{"formula": "zinc blende AlP", "case": "Pt substituting for Al (Pt_Al)", "xc": "DFT (r2SCAN)", "Bader charge of the Pt atom (defect charge +2) [e]": -0.22, "Bader charge of the Pt atom (defect charge -2) [e]": -0.42}
{"formula": "In3AlAs4", "sg": "P-43m", "case": "Pt substituting for In (Pt_In), alloy with ordered site occupancies", "xc": "r²SCAN+rVV10", "remark": "this charge state isn't settled", "Bader charge of the Pt atom (defect charge +1) [e]": -0.32, "Bader charge of the Pt atom (defect charge -1) [e]": -0.38}
{"formula": "GaAl7N8", "sg": "Cm", "case": "Pt in an interstitial position (Pt_i), alloy with ordered site occupancies", "xc": "DFT (r2SCAN)", "Bader charge of the Pt atom (defect charge +4) [e]": 0.64, "Bader charge of the Pt atom (defect charge +3) [e]": 0.32, "Bader charge of the Pt atom (defect charge +2) [e]": 0.04, "Bader charge of the Pt atom (defect charge +1) [e]": -0.27, "Bader charge of the Pt atom (defect charge 0) [e]": -0.75, "Bader charge of the Pt atom (defect charge -1) [e]": -0.66}